Formula & Symmetry & System & Method & Remark & Result \\
\hline
Mo(NMe2)4 adsorbed on bare Cu2O(111) & - & 0.81 intact molecules per nm² & r2SCAN+rVV10 & not checked against measurements; partly dissociated, with a bond stretched by over 18% & adsorption energy, negative when adsorption is favourable -3.38 eV \\
Dy2O3 & Ia-3 & Si on O's site & DD-RSH-CAM & this charge state isn't settled & dNN(Si–O) at q = +6 1.60 Å; Si displacement from the ideal lattice site, charge state +6 2.35 Å; dNN(Si–O) at q = +5 1.61 Å; Si displacement from the ideal lattice site, charge state +5 2.41 Å; dNN(Si–O) at q = +4 1.65 Å; Si displacement from the ideal lattice site, charge state +4 2.37 Å \\
amorphous SiO2 with 4.1 OH per 100 Å² of surface & - & (cyclopentadienyl)tris(dimethylamido)hafnium adsorbed on a full inhibitor layer of butanoic acid (bound by nPrCOOH + OH* → C4H7O2* + H2O; 3.4 per nm²), less one molecule per cell,, 1.45 nm² surface unit cell, gas-phase pressure of 10 Pa & transition-state theory on optB88-vdW//r2SCAN+rVV10 & not checked against measurements; one patch of a glass that a learned potential made; the slab has a lower form; with estimated vibrations & log₁₀ of the equilibrium fractional surface coverage of the undissociated molecule at 250 °C, reactions excluded -1.2 \\
dissociation of adsorbed Al(C2H5)Cl2 into adsorbed AlCl2 and C2H5 on the Al-terminated Al3Ta(110) surface & - & - & harmonic transition-state theory on optB88-vdW//rev-vdW-DF2 & the same calculation in rev-vdW-DF2 missed its lab check on barriers; the saddle is mainly another motion than the bond's breaking & log10 of the forward rate constant in s⁻¹ at 200 °C 5.3; log10 of the forward rate constant in s⁻¹ at 300 °C 6.6; log10 of the forward rate constant in s⁻¹ at 400 °C 7.4; base-10 logarithm of the per-site reverse rate constant in s⁻¹ at 300 °C and unit coverages 10.9; log₁₀ of the surface reaction probability per collision from the gas phase at 300 °C 0.0 \\
reaction CpH* → (Cp)* + H* on Sc/Si-terminated ScSi(010) (axes c < a < b) & - & - & rev-vdW-DF2 & - & carbon-hydrogen distance in the activated complex (bond being broken) 1.38 Å; abs(ν_imag) at the TS, rigid slab 689 1/cm; net Bader charge of the adsorbate at the transition state -0.86 e; zero-point energy contribution to the forward activation barrier -0.07 eV \\
gas-phase reaction CoCp(C2H4)2 → CoCp(C2H4) + C2H4 & - & - & ωB97M(2)//PBE0-D3(BJ) & this method missed its lab check; far from the other functionals & bond dissociation enthalpy at 298 K 237.0 kJ/mol \\
indium gallium zinc oxide (ZnInGaO4) & #160 & titanium-for-gallium substitution (TiGa), ordered cell, defect charge +1, defect density 1e20 cm⁻³, relaxation time approximation at 300 K, scattering by free carriers not included & r2SCAN + T-matrix and Boltzmann transport & this method missed its lab check on dopants that give free carriers; the defect's scattering is probably a little low; the real, disordered material conducts heat much less well & frequency at which the cumulative κL reaches 50% of its total 1.7 THz; MFP at the 50% point of the phonon thermal conductivity accumulation function 180 nm \\
monoclinic hafnium dioxide & #14 & molybdenum-for-hafnium substitution (MoHf), in the q = +2 charge state & r²SCAN & - & Bader charge of one O atom 1.8 Å from the defect center -1.09 e; Bader charge of one O atom 1.9 Å from the defect center -1.11 e; mean Bader charge on 3 O atoms at 2.0 Å from the defect centre -1.21 e; Bader charge of one O atom 2.2 Å from the defect center -1.27 e; Bader charge of one O atom 2.3 Å from the defect center -1.30 e; Bader charge of one Hf atom 3.3 Å from the defect center 2.66 e \\